First-principles data

A (110)-oriented surface of Hf2TiNi (P4/mmm) (6.6 Å thick layer) was studied in hybrid DFT (HSE06) (remark: doubtful: it includes the strain energy of another functional's geometry), where its surface energy per unit area equals 1.78 J/m^2. Within DFT-PBEsol, a (100)-oriented surface of Pd4AuIn (C2/m) (12.6 Å thick layer) is found to have a surface energy per unit area of 1.75 J/m^2. The (11-20) surface of Ru5Rh (P-6m2) (8.1 Å film) was studied in SOGGA (remark: doubtful: it includes the strain energy of another functional's geometry), where its surface energy per unit area equals 3.94 J/m^2. Within DFT (r2SCAN), a (101)-oriented surface of Nb8Au (I4/mmm) (9.5 Å thick layer) is found to have a surface energy per unit area of 2.49 J/m^2. Within r²SCAN+D3(BJ), a (100)-oriented surface of Ba2Y2Ge2O (I4/mmm) (9.3 Å thick layer) (remark: doubtful: it includes the strain energy of another functional's geometry) is found to have a surface energy per unit area of 1.08 J/m^2. Within hybrid DFT (HSE06), a (10-10)-oriented surface of Mg3La3PdAu2 (P-62m) (20.1 Å thick layer) (remark: doubtful: it includes the strain energy of another functional's geometry) is found to have a surface energy per unit area of 1.04 J/m^2. A (100)-oriented surface of Ba3SiCl2 (Immm) (4.7 Å thick layer) was studied in DFT-PBEsol, where its surface energy per unit area equals 0.47 J/m^2. The (010) surface of MgHgZnTe3 (Cm) (4.5 Å film) was studied in PBEsol+D3 (remark: doubtful: it includes the strain energy of another functional's geometry), where its surface energy per unit area equals 0.41 J/m^2. The (11-20) surface of SrYZn2Ga2 (P-3m1) (8.9 Å film) was studied in DFT-PBEsol, where its surface energy per unit area equals 1.25 J/m^2. A (10-10)-oriented surface of PdAuSb2 (P-3m1) (7.4 Å thick layer) was studied in LDA+SOC, where its surface energy per unit area equals 0.72 J/m^2. A (11-20)-oriented surface of Zr3TiAs4 (P3m1) (5.6 Å thick layer) was studied in hybrid DFT (HSE06) (remark: doubtful: it includes the strain energy of another functional's geometry), where its surface energy per unit area equals 1.50 J/m^2. Within PET-OMat-S (machine-learned potential), a (110)-oriented surface of HfMoO4 (I41/amd) (5.3 Å thick layer) is found to have a surface energy per unit area of 1.65 J/m^2. A (100)-oriented surface of LaRhGa3 (I4mm) (8.6 Å thick layer) was studied in HISS (remark: doubtful: it includes the strain energy of another functional's geometry), where its surface energy per unit area equals 1.22 J/m^2. Within DFT (r2SCAN), a (010)-oriented surface of Ni2AlP (P21/c) (5.4 Å thick layer) is found to have a surface energy per unit area of 1.44 J/m^2. A (100)-oriented surface of RhAgTe4 (P2/m) (5.1 Å thick layer) was studied in hybrid DFT (HSE06) (remark: doubtful: it includes the strain energy of another functional's geometry), where its surface energy per unit area equals 0.39 J/m^2. Within HISS, a (010)-oriented surface of CoPt2Ni3 (Cm) (3.9 Å thick layer) (remark: doubtful: it includes the strain energy of another functional's geometry) is found to have a surface energy per unit area of 1.87 J/m^2. A (11-20)-oriented surface of HgZn2S2Se (P3m1) (6.0 Å thick layer) was studied in hybrid DFT (HSE06), where its surface energy per unit area equals 0.33 J/m^2. Within DFT (r2SCAN), a (11-20)-oriented surface of Ir2Co3Ag (P3m1) (8.0 Å thick layer) is found to have a surface energy per unit area of 2.16 J/m^2. The (100) surface of NbTe4 (P4/mcc) (19.5 Å film) was studied in BEEF-vdW, where its surface energy per unit area equals 0.19 J/m^2. Within r²SCAN+D3(BJ)+SOC, the (100) surface of LaAg2Si2 (I4/mmm) (4.3 Å film) is found to have a surface energy per unit area of 1.55 J/m^2. A (100)-oriented surface of Nb2WTiO8 (Cmmm) (3.4 Å thick layer) was studied in HSEsol (remark: doubtful: it includes the strain energy of another functional's geometry), where its surface energy per unit area equals 1.46 J/m^2. Within hybrid DFT (HSE06), the (110) surface of Ca4PdAg (P4/mcc) (10.4 Å film) (remark: doubtful: it includes the strain energy of another functional's geometry) is found to have a surface energy per unit area of 0.57 J/m^2. A (11-20)-oriented surface of Cr4AuGaC2 (P-6m2) (7.1 Å thick layer) was studied in MACE-MPA-0 (machine-learned potential), where its surface energy per unit area equals 2.07 J/m^2. Within hybrid DFT (HSE06), a (100)-oriented surface of ZrIrP (Pnma) (9.7 Å thick layer) (remark: doubtful: it includes the strain energy of another functional's geometry) is found to have a surface energy per unit area of 2.60 J/m^2. Within DFT (r2SCAN), the (010) surface of MgCd2STe2 (Imm2) (19.9 Å film) is found to have a surface energy per unit area of 0.27 J/m^2. A (010)-oriented surface of Ca2O2Cl3 (C2/m) (6.0 Å thick layer) was studied in hybrid DFT (HSE06) (remark: doubtful: it includes the strain energy of another functional's geometry), where its surface energy per unit area equals 0.39 J/m^2. A (110)-oriented surface of NbMo (Pm-3m) (9.0 Å thick layer) was studied in DFT-PBEsol, where its surface energy per unit area equals 2.84 J/m^2. The (110) surface of FrZnI3 (Cmc21) (14.5 Å film) was studied in PET-MAD-S 1.6 (machine-learned potential), where its surface energy per unit area equals 0.12 J/m^2. Within hybrid DFT (HSE06), a (11-20)-oriented surface of LiBaInCl6 (P312) (13.1 Å thick layer) is found to have a surface energy per unit area of 0.18 J/m^2. Within DFT (LDA), a (10-11)-oriented surface of Ba2Ca7 (P-31m) (10.1 Å thick layer) (remark: doubtful: it includes the strain energy of another functional's geometry) is found to have a surface energy per unit area of 0.52 J/m^2. Within hybrid DFT (HSE06), a (100)-oriented surface of AcZn2VN4 (I-42m) (13.4 Å thick layer) is found to have a surface energy per unit area of 1.35 J/m^2. A (10-10)-oriented surface of HfCoAl (P-62m) (11.8 Å thick layer) was studied in BLYP (remark: doubtful: it includes the strain energy of another functional's geometry), where its surface energy per unit area equals 1.64 J/m^2.